DFT results

Task: estimate the rVV10 result for a N-for-S substitution (N_{S}) (site 2 of 6) in trigonal Mo3SnS6Se2 (#156) (1 in 18).
Answer: density of states N(E) averaged over approximately E_F ± 0.4 eV 0.132 states/eV per atom

Q: What does mBEEF give for Ti2AlN (P63/mmc)?
A: The density of states N(E) averaged over approximately E_F ± 0.4 eV is 0.414 states/eV per atom.

Task: estimate the HSE06 result for monoclinic silver antimonide AgSb (#11).
Answer: density of states N(E) averaged over approximately E_F ± 0.4 eV 0.360 states/eV per atom

Task: estimate the r²SCAN+rVV10 result for a Hf-for-Zr substitution (Hf_{Zr}) (13-fold site) in monoclinic iron zirconium silicide Fe2Zr3Si4 (#12) (1 in 9).
Answer: density of states N(E) averaged over approximately E_F ± 0.4 eV 0.498 states/eV per atom

Q: What does r2SCAN give for I substituting for Se in Sc5CSe4 (I4/m) (1 in 12)?
A: The density of states N(E) averaged over approximately E_F ± 0.4 eV is 0.489 states/eV per atom.

Task: estimate the HSE06 result for a W-for-Pu substitution (W_{Pu}) in cubic Pu-Zn compound PuZn2 (#227) (1 in 8).
Answer: density of states N(E) averaged over approximately E_F ± 0.4 eV 0.502 states/eV per atom, DOS spin polarization near E_F 9.64 %, total spin magnetic moment of the cell 41.31 Bohr magnetons and largest atomic spin magnetic moment 5.366 Bohr magnetons

Q: What does PBEsol give for neutral antisite Co on the Mo sublattice (Co_{Mo}) in tetragonal Mo-Ir-Co compound MoIrCo2 (#123) (32-atom cell)?
A: The density of states N(E) averaged over approximately E_F ± 0.4 eV is 1.015 states/eV per atom, the DOS spin polarization near E_F is -7.53 %, the total spin magnetic moment of the cell is 9.521 Bohr magnetons and the largest atomic spin magnetic moment is 1.906 Bohr magnetons.

Q: What does PBEsol give for a Ba-for-Ca substitution (Ba_{Ca}) in hexagonal Ca-Y compound CaY3 (#194) (1 in 6)?
A: The density of states N(E) averaged over approximately E_F ± 0.4 eV is 1.719 states/eV per atom.

Q: What does r²SCAN+SOC give for neutral antisite Ag on the Pt sublattice (Ag_{Pt}) (next to 5 Ag and 7 Pt) in monoclinic Pt-Ag compound Pt7Ag5 (#10) (24-atom cell)?
A: The density of states N(E) averaged over approximately E_F ± 0.4 eV is 0.700 states/eV per atom.

Task: estimate the r2SCAN result for a neutral Ir monovacancy (V_{Ir}) in tetragonal Y-Ir-In compound Y2IrIn (#123) (32-atom cell).
Answer: density of states N(E) averaged over approximately E_F ± 0.4 eV 0.504 states/eV per atom

Q: What does MS-B86bl give for a neutral Zn-on-Al antisite in CaZn2AlSi (I-4m2) (25-atom cell)?
A: The density of states N(E) averaged over approximately E_F ± 0.4 eV is 0.228 states/eV per atom.

Q: What does HSE06 give for orthorhombic Pd-Au compound Pd3Au5 (#65)?
A: The density of states N(E) averaged over approximately E_F ± 0.4 eV is 0.286 states/eV per atom.

Q: What does r²SCAN+SOC give for a Sb-for-Ge substitution (Sb_{Ge}) (site 1 of 5) in monoclinic Sn3Si5C3Ge5 (#6) (1 in 10)?
A: The density of states N(E) averaged over approximately E_F ± 0.4 eV is 0.129 states/eV per atom.

Q: What does r2SCAN give for a neutral Ti interstitial in Ba2Ti2O5 (P4/mmm) (36-atom cell)?
A: The density of states N(E) averaged over approximately E_F ± 0.4 eV is 0.386 states/eV per atom.

Q: What does HSE06 give for a Cu-for-Au substitution (Cu_{Au}) (site 4 of 5) in tetragonal Mg-Au-Al compound MgAu14Al (#123) (1 in 28)?
A: The density of states N(E) averaged over approximately E_F ± 0.4 eV is 0.268 states/eV per atom.

Q: What does r²SCAN+rVV10+SOC give for a neutral Al vacancy in IrCuAl2 (Fm-3m) (32-atom cell)?
A: The density of states N(E) averaged over approximately E_F ± 0.4 eV is 0.356 states/eV per atom.

Q: What does SG4 give for a Sn-for-Zr substitution (Sn_{Zr}) (site 4 of 4) in trigonal zirconium telluride Zr5Te6 (#164) (1 in 15)?
A: The density of states N(E) averaged over approximately E_F ± 0.4 eV is 0.615 states/eV per atom.

Q: What does PBEsol give for tetragonal Pd-Zn-Bi compound Pd5ZnBi (#123)?
A: The density of states N(E) averaged over approximately E_F ± 0.4 eV is 0.550 states/eV per atom.

Task: estimate the PBEsol result for an Ag-for-Au substitution (Ag_{Au}) (14-fold site) in monoclinic Ba-Au-Zn compound BaAu8Zn4 (#12) (1 in 16).
Answer: density of states N(E) averaged over approximately E_F ± 0.4 eV 0.310 states/eV per atom

Q: What does r2SCAN give for a neutral N vacancy in LaN2 (I4/mmm) (24-atom cell)?
A: The density of states N(E) averaged over approximately E_F ± 0.4 eV is 0.507 states/eV per atom.

Task: estimate the HSE06 result for monoclinic iridium nickel silicide Ir3Ni5Si8 (#8).
Answer: density of states N(E) averaged over approximately E_F ± 0.4 eV 0.142 states/eV per atom

Q: What does r²SCAN+SOC give for the neutral H interstitial (H_{i}) in trigonal hafnium zirconium nickel antimonide Hf3Zr3NiSb2 (#157) (27-atom cell)?
A: The density of states N(E) averaged over approximately E_F ± 0.4 eV is 0.607 states/eV per atom.

Q: What does r²SCAN+rVV10 give for a neutral Pt monovacancy (V_{Pt}) in cubic Nb-Co-Pt compound NbCo4Pt (#216) (24-atom cell)?
A: The density of states N(E) averaged over approximately E_F ± 0.4 eV is 0.890 states/eV per atom, the DOS spin polarization near E_F is -54.19 %, the total spin magnetic moment of the cell is 24.29 Bohr magnetons and the largest atomic spin magnetic moment is 1.822 Bohr magnetons.

Q: What does HSEsol give for HfRuSi (Pnma)?
A: The density of states N(E) averaged over approximately E_F ± 0.4 eV is 0.196 states/eV per atom.